compound & symmetry & system & functional & remark & result \\
\hline
beryllium selenide & P-3m1 & As-for-Se substitution, 1 in every 18 substituted & HSE06+D3(BJ) & doubtful & net spin magnetic moment per cell 0.000 Bohr magnetons; largest on-site spin moment 0.000 Bohr magnetons \\
MgRh4NiIn2 & P4/mmm & - & PBEsol+DMFT & - & long-time d-shell moment in the paramagnet (maximum over sites) 0.751 Bohr magnetons; maximum instantaneous local moment of a d shell 1.140 Bohr magnetons \\